Simulation summary

[PBEsol on HSE06 geometries] low quartz (SiO2), copper-germanium pair (Cu_i–Ge_Si), charge 0, spin 1/2, about C1 symmetry, nucleus: O with 2 Si at 1.65 to 1.66 Å and 1 Cu at 1.98 Å, 1.98 Å from the atom with the most spin (remark: this charge is never the stable one): isotropic ¹⁷O hyperfine coupling a = -23.9 MHz, axial ¹⁷O hyperfine coupling b (A∥ = a + 2b) = -3.24 MHz, net spin on the atom (in its Voronoi cell) = 0.024 electrons
[r2SCAN on r2SCAN+rVV10 geometries] monoclinic HfO2(-111) fluorinated to 18.3 F atoms/nm², surface Hf atom (bonded to 4 F and 4 O; 2.3 Å below the adsorbate-free surface's top heavy atom) beside intact adsorbed BF3, coverage 0.76 per nm² (remark: the surface is metastable, as it has a lower form; a bond of the surface opens): Bader charge of Hf (ground state) = 2.75 e, Bader charge of Hf (with the core hole, counting its charge) = 2.93 e